At the r2SCAN+U level, Sr₄CoIr₃O₁₂ (P1̄) shows an average QTAIM charge of Sr of 1.64 e, an average QTAIM charge of Co of 1.50 e, an average QTAIM charge of Ir of 1.91 e and an average QTAIM charge of O of -1.15 e.
According to DFT (r2SCAN), ZrCoGe₃ (Pbcm) has an average QTAIM charge of Zr of 1.53 e, an average QTAIM charge of Co of -0.28 e and an average QTAIM charge of Ge of -0.42 e.
At the DFT (r2SCAN) level, Pd₃Pt₄In₂ (C2/m) shows an average QTAIM charge of Pd of -0.11 e, an average QTAIM charge of Pt of -0.43 e and an average QTAIM charge of In of 1.02 e.
According to DFT (r2SCAN), Ca₅Co₂N₆ (C2/c) has an average QTAIM charge of Ca of 1.46 e, an average QTAIM charge of Co of 1.10 e and an average QTAIM charge of N of -1.58 e.